| compound | case | method | remark | free-surface segregation energy from an interstitial site in bulk Mo (negative if bound), solute left where the cleavage finds it [eV] |
|---|---|---|---|---|
| B at the Σ11 symmetric tilt grain boundary of bcc Mo with boundary plane (113) and tilt axis [1-10] | solute concentration at the boundary of 1 atom/0.99 nm² | r2SCAN | not checked against measurements | -2.92 |